| Compound | Space group | Theory | Result | measured |
|---|---|---|---|---|
| vanadium(III) chloride (VCl₃) | No. 2 | r2SCAN+U | density ρ 2.64 g/cm3 | VCl3 (R-3): density = 2.82 g/cm³ (293 K, pyknometry) |
| Fe₈CoGa intermetallic | No. 83 | DFT-r2SCAN | E_form -0.08 eV/atom | - |